[r2SCAN] Mg₃B₅C [P6̄2m]: total magnetic moment per atom = 0.00 μB per atom
[r2SCAN] Zr₄BSe₃ [R3m]: total magnetic moment per atom = 0.00 μB per atom
[r2SCAN] TlVO₂(TeO₃) [Pna2₁]: total magnetic moment per atom = 0.00 μB per atom
[r2SCAN+rVV10] BaZnH (barium zinc hydride) [Cmcm]: total magnetic moment per atom = 0.00 μB per atom